{"formula": "monoclinic ZrO2", "sg": "P21/c", "case": "C on O's site next to interstitial H, charge 0, spin 1/2, on the O site with 3 Zr at a mean 2.09 Å, about C1 symmetry, nucleus: Zr with 6 O at 2.04 to 2.29 Å and 1 C at 2.33 Å, 2.33 Å from the atom with the most spin", "xc": "PBEsol on HSE06 geometries", "remark": "this charge is never the stable one; the isotropic part lacks core polarization", "⁹¹Zr anisotropic hyperfine coupling constant b (A∥ = a + 2b) [MHz]": -6.42}
{"formula": "tetragonal (P42/nmc) phase of Hf0.5Zr0.5O2 doped with Ba on 6.25% of cation sites, with 3.12% of the O sites vacant for charge compensation", "case": "epitaxially strained to the (111) plane of the polar phase at -2% biaxial strain, in its own lowest-energy orientation, single Hf15Zr15Ba2O62 SQS", "xc": "DFT (PBEsol)", "remark": "not checked against measurements; the tetragonal cell is distorted, and is tetragonal only on average", "⟨ε∞⟩": 5.23}
{"formula": "the reaction Co(iPr-amd)2* → Co(iPr-amd)* + iPr-amd* on Al/Co-terminated CoAl(110)", "case": "iPr-amd: N,N'-diisopropylacetamidinate", "xc": "optB88-vdW//rev-vdW-DF2", "remark": "the same calculation in rev-vdW-DF2 missed its lab check; the program warned about an electronic state; the saddle has no imaginary mode on a rigid slab; DFT didn't follow the whole path", "forward activation barrier from the adsorbed reactant [eV]": 0.81}
{"formula": "monoclinic HfO2", "case": "As_Hf defect, charge -2, spin 1/2, about C1 symmetry, nucleus: O with 1 As at 1.86 Å and 2 Hf at 2.02 to 2.16 Å, 1.86 Å from the atom with the most spin", "xc": "HSE06 hybrid DFT", "remark": "this charge is never the stable one", "¹⁷O HFC principal value Aii (lowest in magnitude) [MHz]": -0.09, "¹⁷O HFC principal value Aii (second largest in magnitude) [MHz]": -0.22, "¹⁷O A-tensor eigenvalue of largest magnitude [MHz]": -26.1, "A_iso^core(¹⁷O) [MHz]": 6.39}
{"formula": "amorphous In-Ga-Zn oxide (In:Ga:Zn = 1:1:4)", "case": "O atom (bonded to 1 In, 1 Ga and 1 Zn; 3.98 Å from the defect) at an O vacancy (charge 0; the missing O was bonded to 2 In and 2 Zn; nearest metals In at 1.8 Å, In at 2.2 Å, Zn at 2.4 Å, Zn at 3.0 Å and Zn at 3.4 Å)", "xc": "LAK on r²SCAN geometries", "remark": "such values missed their lab check; a learned potential made the glass; it may ionize in a larger cell", "¹⁷O C_Q [MHz]": 4.68}
{"formula": "YRhIn", "sg": "P-62m", "case": "r2SCAN structure", "xc": "LAK + Boltzmann transport with a constant mean free path", "remark": "the same calculation in r2SCAN missed its lab check; so anisotropic that a polycrystal's value can lie far from the mean", "1/(e·abs(mean RH)) at 295 K [×10²² cm⁻³]": 3.94, "Hall-effect mobility at 295 K per nm of carrier mean free path [cm²/(V s)]": 0.839}
{"formula": "near-surface diffusion of N away from the bulk in Al/Sc-terminated Al3Sc(111)", "case": "nitrogen at 1.1 atoms per nm², moving from its lowest energy minimum at depths of 2.15 to 4.3 Å to its lowest at depths up to 2.15 Å", "xc": "RPBE + harmonic transition-state theory on rescaled rev-vdW-DF2 geometries and vibrations", "remark": "not checked against measurements", "log₁₀[k(200 °C)/s⁻¹]": 2.6, "log₁₀[k(300 °C)/s⁻¹]": 4.4, "log₁₀[k(400 °C)/s⁻¹]": 5.7}
{"formula": "Si–Cd pair (neutral atoms, isolated)", "case": "classical trajectories on the repulsive branch of the lowest potential curve found, at the stated c.m. energy", "xc": "scalar-relativistic CCSD(T)", "remark": "not checked against measurements", "momentum-transfer cross section at 100 eV [Å²]": 3.77, "momentum-transfer cross section at 300 eV [Å²]": 2.33, "momentum-transfer cross section at 1000 eV [Å²]": 1.19, "momentum-transfer cross section at 3000 eV [Å²]": 0.567}
{"formula": "an intermediate of the gas-phase ligand exchange Ni(CH2CHCH2)Cp + AlCl3 → Ni(CH2CHCH2)Cl + AlCpCl2", "case": "singlet, with both the old and the new bonds", "xc": "ωB97M-V//ωB97X-D3(BJ)", "remark": "not checked against measurements; spin-contaminated", "H(298 K) − ΣH(free reactants, 298 K) [kJ mol⁻¹]": -77.8}
{"formula": "reaction Ru(chd)(CO)3* → Ru(chd)(CO)2* + CO* on Ru(0001) precovered with 10.1 H per nm²", "case": "1.59 nm² cell, chd: 1,3-cyclohexadiene", "xc": "harmonic transition-state theory on r²SCAN+rVV10//rev-vdW-DF2", "remark": "the same calculation in rev-vdW-DF2 missed its lab check on clean surfaces' barriers; the search may have missed a lower arrangement of the layer; no saddle was found on the path; may be too fast, as any rise to the separated fragments isn't counted", "log10(reaction probability per collision from the gas) at 300 °C, site blocking by the layer ignored": 0.0}
{"formula": "clean Rh(111)", "case": "F atom (bonded to Ti) of intact adsorbed TiF4, adsorption density 1.01 nm⁻²", "xc": "r²SCAN ΔSCF on r²SCAN+rVV10 geometries", "remark": "not checked against measurements", "chemical shift of the fluorine 1s binding energy relative to fluorine bonded to titanium in TiF4 vapour, corrected by adding the work function of the adsorbate-free surface [eV]": -3.90, "initial-state contribution to the F 1s core-level shift relative to F bonded to Ti in gas-phase TiF4, with the work function of the adsorbate-free surface added [eV]": -1.34, "final-state effect on the F 1s core-electron binding energy shift from F bonded to Ti in gaseous TiF4, with energy scales aligned by adding the adsorbate-free surface's work function [eV]": -2.56}
{"formula": "the aqueous cleavage of the Ga-N bond of Ga(OH)2(H2O)-NHGa(OH)2(H2O) (a cluster model of GaN) by two HF", "case": "3 further explicit waters, etchant at 1 mol/L, its parts already together, a path on which the metal first binds the new group", "xc": "PBE0-D3(BJ)/SMD//B3LYP-D4", "remark": "this method missed its lab check; includes the metal's uptake of water; the metal may hold too few waters; forms with a further bridge, which can be much lower, were left out", "ΔG of the reactant complex vs. separated reactants (25 °C) [kJ mol⁻¹]": -24.7, "G_rel of the Ga–F bond-forming, H-transfer transition state TS1 (25 °C, zero at separated reactants) [kJ mol⁻¹]": -11.4, "free energy of intermediate 1 (bond not yet cleaved, new ligand other than water bound to the metal) at 25 °C with respect to the separated reactants [kJ mol⁻¹]": -42.5, "G_rel(TS2) at 25 °C (Ga–F bond making, isolated reactants = 0) [kJ mol⁻¹]": -0.5, "ΔG(separated reactants → Int2) at 25 °C, with the bond still intact and a new ligand other than water on the metal [kJ mol⁻¹]": -47.7, "product-complex free energy at 25 °C, referenced to the free reactants [kJ mol⁻¹]": -65.1}